Computed values

HSE06+D3 run on Hg4Se3S5O28 in P1 finished: net spin moment = 0.00 μ_B/atom
PBE run on ordered fcc (L1_2) Pd3Y at a degree of Y richness of 0.345 finished: spread in work function = 317 meV, average surface stress f = 0.884 N/m